| formula | space group | system | method | remark | net magnetization [μB/atom] | lab value |
|---|---|---|---|---|---|---|
| L21 GdPd₂In | - | +2% (001) biaxial strain | optB88-vdW+U | - | 1.81 | - |
| BaMnGe | P4/nmm | -3% biaxial strain in the (100) plane | DFT (PBEsol) | - | 0.75 | - |
| Nb₆Mo₄CoRu | I4/mmm | - | vdW-DF-cx | - | 0.06 | - |
| CoMoF₆ | R3̄ | - | DFT (PBEsol) | not the ground state | 0.56 | - |
| L12 MnNi₃ | Pm3̄m | under uniaxial strain of +1% in the [110] direction | DFT-LDA | - | 1.21 | unstrained MnNi3 (Pm-3m): saturation moment per atom 1.015 μB (ordered, annealed 3 weeks at 470 C, extrapolated to infinite field and 0 K, specific magnetization) |
| Cd₂MnI₅Cl | Cm | uniaxial ε_[100] = +3%, ε⊥ = 0 | MVS | - | 0.56 | - |
| Mn5S4Se | Cm | - | HSE06 hybrid DFT | not the ground state | 2.50 | - |
| VNiIrPt | Pmmm | - | HISS | - | 0.59 | - |